r2SCAN molecular dynamics run on bare W(100) surface, one impact of a neutral 25 eV He atom, perpendicular impact on a slab at 0 K, lateral offsets of 1.18 Å from an uppermost W and 1.37 Å from W lying 1.5 Å below the top, depth positive below the highest host atom (remark: one trajectory, not a mean) finished: kinetic energy of the projectile (at 53.3 fs) = 20.97 eV
r2SCAN molecular dynamics run on bare Pt(111) surface, one impact of a neutral 14.3 eV Xe atom, incidence angle 45° from the surface normal, impact parameters 1.84 and 1.91 Å to two top-layer Pt atoms, slab at 0 K, depth measured from the topmost host atom, positive inward (remark: one trajectory, not a mean) finished: kinetic energy of the projectile (at 90.2 fs) = 9.48 eV, kinetic energy of the projectile (at 108.2 fs) = 7.40 eV, kinetic energy of the projectile (at 116.3 fs) = 6.22 eV, kinetic energy of the projectile (at 129.3 fs) = 6.25 eV, kinetic energy of the projectile (at 170.5 fs) = 7.04 eV, kinetic energy of the projectile (at 210.8 fs) = 7.09 eV